Simulation summary

| formula | symmetry | case | theory | remark | result | measured |
|---|---|---|---|---|---|---|
| TaWS3Te | P3m1 | Al substituting for W, 1 in 4 | rev-vdW-DF2 | - | lattice constant a 3.363 Å; lattice constant c 12.65 Å; mean distance from the doped site to its 6 nearest neighbours 2.630 Å; change in volume per atom 2.126 % | - |
| Cd3ZnTeSe3 | R3m | - | RPBE | doubtful: it includes the strain energy of another functional's geometry | energy of mixing from Cd3ZnTe4 and Cd3ZnSe4 in the P-43m structure 10.97 meV/atom | - |
| (111)-oriented face-centered cubic platinum surface | - | 20.6 Å film | PBE+rVV10L | - | density of states within about 0.2 eV of the Fermi level 1.946 states/eV per atom | - |
| Bi2SbAs | Pm | - | PET-OMAD-S (machine-learned potential) | - | volume 30 Å³ per atom | - |
| GaAlAsSb | R3m | - | DFT-r2SCAN | - | calculated band gap 0.8 eV | - |
| Si2Ge5C | P3m1 | neutral Ge vacancy (site 2 of 5), 32-atom cell | DFT-PBEsol | - | mean outward shift of the defect site's first shell of neighbours -0.454 Å; largest shift of a host atom 0.486 Å | - |
| MgAl2 | Cmcm | neutral Mg vacancy, 36-atom cell | DFT-PBE | - | density of states within about 0.4 eV of the Fermi level 0.436 states/eV per atom | - |
| rock-salt silver monochloride | Fm-3m | - | DFT-PBE | - | calculated widest gap near the Fermi level 0.929 eV; calculated gap between filled and empty levels 0.929 eV | band gap = 3.2 eV (rock-salt, 300 K, indirect) |